Simulation summary

[DFT-PBEsol] Hf2AlSi2 (Immm), (100) surface, 5.7 Å film: specific surface energy = 2.06 J/m^2
[r2SCAN+D3(BJ)] (100) In2GaAsSb2 surface (I-4m2), 6.6 Å film: EA = 4.45 eV